Within HSE06 hybrid DFT, neutral Vac_O (site 2 of 2) in Na2TaNbO6 (R3) (40 atoms per supercell) is found to have a calculated largest gap near E_F of 2.407 eV, a calculated occupied-unoccupied gap of 0.000 eV, a total spin moment m_s of the cell of 2 Bohr magnetons and a largest on-site spin moment of 0.156 Bohr magnetons.
GaAl5As6 (Cm) was studied in DFT (PBE), where its calculated largest gap near E_F equals 1.244 eV and its calculated occupied-unoccupied gap equals 1.244 eV.
Within HSE06@PBE, dolomite-type SrB2SnO6 (R-3) is found to have a calculated largest gap near E_F of 5.766 eV and a calculated occupied-unoccupied gap of 5.766 eV.
Neutral Te_i in BeHgZn2Te4 (Pm) (32 atoms per supercell) was studied in HSE06@PBE, where its calculated largest gap near E_F equals 1.645 eV and its calculated occupied-unoccupied gap equals 1.645 eV.
Within HSE06@PBE, NaGaS2 (I-42d) is found to have a calculated largest gap near E_F of 3.620 eV and a calculated occupied-unoccupied gap of 3.620 eV.
HfZrO4 (P21/m) was studied in PBE0@PBE, where its calculated largest gap near E_F equals 6.990 eV and its calculated occupied-unoccupied gap equals 6.990 eV.
In the lab, undoped CuAlSe2 (chalcopyrite, I-42d) shows a band gap of 2.7 eV (direct). Within DFT (PBE), neutral Al_Cu in chalcopyrite CuAlSe2 (32 atoms per supercell) is found to have a calculated largest gap near E_F of 0.717 eV and a calculated occupied-unoccupied gap of 0.000 eV.
Neutral Li_i in SnSi7C8 (Pm) (32 atoms per supercell) was studied in PBE+D3, where its calculated largest gap near E_F equals 1.324 eV and its calculated occupied-unoccupied gap equals 0.000 eV.